## ScMo$_2$AlIn$_3$ (Cm)
r²SCAN results
atomic volume: 19 Å3/atom

## TaRu2Al2Ge (I4/mmm)
LDA results
average DOS within approximately ±0.4 eV of the Fermi level: 0.444 states/eV per atom

## 1T-platinum(IV) sulfide (P$\bar{3}$m1), under biaxial strain of +3% in the (10$\bar{1}$0) plane, other dimensions fixed
r2SCAN+D3(BJ) results
harmonic average of the effective mass of holes over crystal directions: 0.563 m₀
strain energy: 14.17 meV atom⁻¹
direction-averaged in-plane stress σ$_{ip}$ (positive for tension): 3.817 GPa

## LaY$_2$Co$_4$Ga$_2$ (C2/m)
TASK results
calculated energy gap: 0.0 eV